With RPA@PBEsol//r2SCAN+rVV10, we obtain for AlCl3 adsorbed on GaN(0001), with OH on three in four of the top Ga atoms and H2O on the rest (coverage 0.95 per nm², intact) (remark: not checked against measurements; the slab has an unscreened polarization field; counts from the monomer, though the vapour can be largely dimers; the surface is metastable, as it has a lower form; a bond of the surface opens) an adsorption energy (negative if bound) of -2.56 eV. With HSE06, we obtain for B-for-Si substitution with extra H near the interface of a-SiO2 capping a-InGaZnO4 (model 2) (3.0 Å into the a-SiO2 from interface 1) (remark: one site in one model) a M_tot (spin) for charge state 0 of 0.00 μB. With RPBE//rev-vdW-DF2, we obtain for CH2CN* dissociation to CHCN* + H* at the (111) surface of copper an Ea from the adsorbed reactant of 1.65 eV. Calculations on the reaction O-H* + MoO2Cl2 → O-MoO2Cl* + HCl at a full inhibitor layer of trimethoxy(propyl)silane (bound by Si(nPr)(OMe)3 + H* → SiC5H13O2* + CH4O; 2.5 per nm²), less one molecule per cell, on amorphous HfO2 with 6.7 OH per nm² (1.19 nm² cell) with ωB97M-V//r2SCAN+rVV10 (remark: not checked against measurements; one patch of a glass that a learned potential made) yield a ΔE_rxn (separated reactants → adsorbed products) of -1.04 eV. Calculations on Ta_Si in diamond cubic Si in No. 227 with DD-RSH-CAM yield a most positive stable charge of 1 e and a lowest stable net charge of -1 e. With r2SCAN+rVV10, we obtain for an isolated slab with 8 metal-atom layers built from bulk ferroelectric Pca21 Hf0.5Zr0.5O2 in the (011) orientation (polar axis c, Hf and Zr in alternate planes, at +3% biaxial strain, with 1 × (OH⁻ added on the positive face and H⁺ added on the negative face) per 40 Å² cell) (remark: the same calculation in HSE06 missed its lab check; sensitive to the arrangement of H; the k-mesh can miss a band edge) an ionisation energy from the bulk band edge (polarisation's positive face) of 7.53 eV and an ionisation energy I from bulk Ev at the surface with negative bound charge of 5.76 eV. Calculations on the gas-phase dissociation CF3C≡CF → C3F3 + F (parent molecule: tetrafluoropropyne) with CCSD(T)//ωB97X-D3(BJ) (remark: not checked against measurements) yield a BDE at 0 K of 5.01 eV. Calculations on an O vacancy in amorphous In-Zn oxide (In:Zn = 5:1) with HISS (remark: a learned potential made the glass; leaves out levels buried in the valence band; some of its traps are shallow in r2SCAN, and may ionise in a larger cell) yield a SD over sites of the filled KS defect level, q = 0 of 0.48 eV. With CCSD(T)//ωB97X-D3(BJ), we obtain for gaseous PFBr2 (name: dibromofluorophosphine) (remark: not checked against measurements) an adiabatic IE of 9.79 eV, an AEA of 1.46 eV and a VDE of the anion of 3.72 eV. With r²SCAN, we obtain for B_C in 3C-SiC (ground-state structure at each charge state q) (remark: not checked against measurements) an Ω_rel at q = 0 of 4.9 Å^3, a slope of the defect formation energy versus biaxial strain in the (001) plane (tensile positive) for charge state 0 of -94 meV/%, a strain sensitivity of the defect formation energy under [110] uniaxial tensile stress, signed minimum over orientations (q = 0) of -74 meV/% and a strain derivative of the defect formation energy for uniaxial stress along [110] (tensile strain positive), charge state 0, maximum over defect orientations of -25 meV/%. With ωB97X-D3(BJ), we obtain for the gas-phase protolysis SiHCl3 + HCl → SiCl4 + H2 a R_Si–H (reacting bond in reactant 1) of 1.47 Å, a MBO of the reacting Si–H bond in reactant 1 of 0.94, a q(Si) (Hirshfeld, reactant 1) of 0.35 e, a second reactant's reacting H–Cl bond length of 1.28 Å and a H-Cl Mayer BO (reacting bond, reactant 2) of 0.99. With PBE0-D3(BJ), we obtain for gaseous GeCl3(NHiPr) a closest Ge-Cl separation between the central atom and its ligands of 2.123 Å, a d_max(Ge-Cl), center to ligand of 2.144 Å, a Ge-N bond length (central atom to ligand) of 1.787 Å, an IAO charge on the central Ge of 1.12 e and a q_Bader(Ge), central atom of 2.04 e. With HSE06 (relaxed in HSE06), we obtain for amorphous indium zinc oxide (In:Zn = 1:5 in atomic ratio) with interstitial hydrogen (remark: a learned potential made the glass; not checked against measurements; leaves out levels buried in the valence band; some of its traps are shallow in r2SCAN, and may ionise in a larger cell) a standard deviation over sites of the filled Kohn-Sham defect level (charge -1, as a hydroxyl beside two trapped electrons) of 0.29 eV. With r²SCAN, we obtain for an O atom (bonded to 3 In; 3.66 Å from the defect) at an O vacancy holding one H (charge -1; as H on metal; the missing O was bonded to 3 In and 1 Zn; nearest metals In at 1.9 Å, Zn at 2.3 Å, In at 2.3 Å, In at 2.5 Å and In at 3.7 Å) in amorphous In-Ga-Zn oxide (In:Ga:Zn = 5:1:3) (remark: such values missed their lab check; a learned potential made the glass; it may ionize in a larger cell; metals trap two of the electrons, and in HSE06 such forms are almost never as stable as charge +1) a ¹⁷O quadrupolar coupling constant C_Q of 6.02 MHz and a quadrupole asymmetry parameter η of 0.40. With rev-vdW-DF2 on r2SCAN+rVV10 geometries, we obtain for a single Al atom on unsupported pristine trigonal-prismatic (1H) monolayer MoS2 at 4% equibiaxial tensile strain (remark: the same calculation in r2SCAN+rVV10 missed its lab check) an E_bind at the most favourable binding site, free-atom reference, positive when bound of 2.08 eV and a transition-state energy for penetration relative to the free atom of 0.32 eV. With RPBE//rev-vdW-DF2, we obtain for the CH3NC(CH2)NCH* fragmentation step giving CH3NCCH2* + HCN* on an Ru(10-11) slab an Ea from the adsorbed reactant of 0.52 eV. Calculations on the extrinsic stacking fault (ESF) on (0001) in hexagonal ZnO in No. 186 with HSE06 on r2SCAN geometries (remark: not checked against measurements) yield a planar fault energy of 123 mJ/m². With HISS, we obtain for a peroxide defect (q = +2) formed by hole self-trapping in amorphous Ga-Zn oxide with Ga:Zn = 5:1 (on atoms within a few Å of an O site at the top of the valence band, originally bonded to Ga at 1.75 Å, Ga at 1.79 Å) (remark: a learned potential made the glass; not checked against measurements, and a related check on crystals missed; a single hole may be bound too weakly; one site in one model) an effective correlation energy U of -0.29 eV. Calculations on an extra Al atom in amorphous Al3O3N (Fermi level at mid-gap) with PBEsol on r2SCAN geometries (remark: not checked against measurements; a learned potential made the glass) yield a thermodynamically stable charge state of 3 e. With ωB97X-D3(BJ), we obtain for the gas-phase reaction Ru(tmm)(CO)2 + Si(OOH)(OSiH3)3 → RuH(OOSi(OSiH3)3)(tmm)(CO)2 (second reactant: a molecular model of a hydroperoxide; surface modeled: silica; tmm: trimethylenemethane) (remark: the pair has a much lower bound form, so the molecule may stay on the site instead; a species has a lower, rearranged form) an entropy of reaction at 298 K and 1 bar of -221.1 J/(mol K) and a ZPE contribution to the enthalpy of reaction of -2.8 kJ mol⁻¹. Calculations on the reaction (O)2GaEt* + H2O → (O)2Ga(OH)* + C2H6 (co-reactant's ligand exchange; following O-H* + GaEt3 → O-GaEt2* + C2H6 and then O-H* + O-GaEt2* → (O)2GaEt* + C2H6; the grafted Ga is bonded to two O and two OH of the surface) on hydroxylated β-Ga2O3(010), with 5.8 terminal OH and 5.8 bridging OH per nm² (1.37 nm² cell) with rev-vdW-DF2//r2SCAN+rVV10 (remark: not checked against measurements) yield an energy of adsorption before reaction, with negative values for bound states of -1.00 eV, an overall reaction energy, from separated reactants to separated products of -0.40 eV, an energy of reaction from isolated reactants to isolated products, at the best site identified of -0.74 eV, a reaction energy from separated reactants to adsorbed products, before desorption of -0.70 eV and a desorption energy of the gaseous product of 0.29 eV. With HSE06//r2SCAN+rVV10, we obtain for the removal of one surface atom as H2O(g) on fluorinated m-ZrO2(001), 7.5 bridging F nm⁻², after an uptake of 5.6 HF nm⁻² (cell area 1.07 nm²) (remark: not checked against measurements; a rebuilt layer, which a real surface needn't reach; an upper bound) an energy of removal at the most favourable site found, using surface ligands where any are needed of 0.75 eV. Calculations on the reaction Si-N + HCl → Si-Cl + H-N of one molecule with one Si-N bond in amorphous SiOCN with 11% H (modelled as Si40O40N18C10H14) (at one 1.81 Å bond picked as typical, with the attacked Si bonded to 2 O and 2 N, and the leaving N to 3 Si at angles of 106° and 127° to the bond) with PBE0-D3(BJ) on r2SCAN+rVV10 geometries (remark: not checked against measurements; the glass is a bond-switching model) yield an energy of the molecular precursor state relative to the gas-phase molecule plus the empty glass of -0.08 eV. With ωB97M-V//ωB97X-D3(BJ), we obtain for gaseous Pd(CO)2 (name: dicarbonylpalladium) an energy of the optimised cation relative to the vertically ionised molecule of -0.24 eV and an E(anion, optimized) − E(anion, neutral geometry) of -0.12 eV. With ωB97M-V/SMD//B3LYP-D4, we obtain for the intermediate in the aqueous cleavage of the Hf-O bond of Hf(OH)3-OAl(OH)2(H2O) (a cluster model of doped or mixed HfO2) by HF (3 further explicit waters, etchant at 1 mol/L, a path on which the metal first binds the new group; at this point: with the bond whole and a new group other than water on the metal) a Wiberg bond order (WBO) of the hafnium–oxygen bond to the leaving group of 0.42, an IAO partial charge of the central Hf of 1.80 e, a leaving O atom charge (IAO) of -0.86 e and a WBI of the newly formed Hf–F bond of 0.69. Calculations on the gas-phase dissociation La(iPrCp)⁺ (rearranged) → La⁺ + iPrCp with ωB97M-V//ωB97X-D3(BJ) (remark: not checked against measurements; an atom's spin-orbit lowering may be too small) yield a 0 K dissociation energy of 4.97 eV. With harmonic transition-state theory on optB88-vdW//rev-vdW-DF2, we obtain for the reaction Ti(N(CH3)2)N* → TiN* + N(CH3)2* on N/Ti-terminated TiN(100) (remark: the same calculation in rev-vdW-DF2 missed its lab check on barriers) a log₁₀ of the forward rate constant kf (s⁻¹) at 200 °C of -6.4, a log₁₀ of the forward rate constant kf (s⁻¹) at 300 °C of -3.0, a log₁₀ of the forward rate constant kf (s⁻¹) at 400 °C of -0.6 and a log10 kb (s⁻¹ per site, unit coverages) at 300 °C of 6.7. With rev-vdW-DF2, we obtain for the reaction H2* + Cl* → HCl* + H* on Rh(111) (remark: this method missed its lab check; only an estimate, as no saddle converged) an activation energy relative to the separately adsorbed reactants of 1.46 eV. Calculations on the reaction 3 Ir(Me-amd)(CO)2(g) + 5 SiH4(g) → Ir3Si5(s) + 3 CH3CHNCH3(g) + 3 HCN(g) + 6 CO(g) + 23/2 H2(g) (Me-amd: N,N'-dimethylacetamidinate) with CCSD(T) with measured sublimation enthalpies and rev-vdW-DF2's formation energy of the solid yield a change in enthalpy on reaction, ΔH, at 298 K of 0.27 eV. With r²SCAN, we obtain for an In atom (with a share of the trapped electrons; neighbours O at 2.13, 2.24 and 2.28 Å; nearest metal In at 2.94 Å; 1.91 Å from the defect) at an O vacancy (charge 0; the missing O was bonded to 4 In; nearest metals In at 1.9 Å, In at 2.1 Å, In at 2.2 Å, Ga at 3.3 Å and In at 3.6 Å) in indium gallium oxide (amorphous, 1 In per 2 Ga) (remark: not checked against measurements; a learned potential made the glass; with the core hole its sign may differ) an initial-state ΔBE(In 1s) vs. the In mean in the defect-free film of 0.62 eV and a defect-induced initial-state shift in the In 1s binding energy of the same atom of 0.27 eV. With CCSD(T)//ωB97X-D3(BJ), we obtain for the gas-phase dissociation Hf(SH) → Hf + SH (remark: not checked against measurements; an atom's spin-orbit lowering may be too small; the neutral has a lower form) a BDE at 0 K of 3.81 eV. With r2SCAN+rVV10, we obtain for a zinc film strained to the in-plane lattice constant of bare TaC(100) an epitaxial strain relative to bcc (100) at the same volume per atom (positive = tensile) of 3.2 %.